Calculated properties

Calculations on Hf2NbO8Zr [P-4m2, #115] (+1% isotropic strain within the (110) plane) with rev-vdW-DF2 (remark: doubtful) yield a density of electronic states g(E) within roughly 0.4 eV on either side of the Fermi level of 0.260 states/eV per atom.
With DFT-PBE, we obtain for Ta5N6 [P63/mcm] (+2% biaxial strain in the (0001) plane) (remark: doubtful) a density of electronic states g(E) within roughly 0.4 eV on either side of the Fermi level of 0.287 states/eV per atom.
With DFT (r2SCAN), we obtain for HfOS3Zr [Amm2, #38] a density of electronic states g(E) within roughly 0.4 eV on either side of the Fermi level of 0.045 states/eV per atom.
Calculations on Au3Ge4In [P-3m1, #164] with DFT-PBEsol yield a density of electronic states g(E) within roughly 0.4 eV on either side of the Fermi level of 0.408 states/eV per atom.